{"formula": "hexafluoroacetylacetone (enol) adsorbed on TiN(111), with a full layer of O in the places of the next N", "case": "coverage 1.08 per nm², intact", "xc": "vdW-DF2", "remark": "an idealized termination; a bond of the surface opens", "shortest bond from adsorbate O to surface Ti [Å]": 1.92}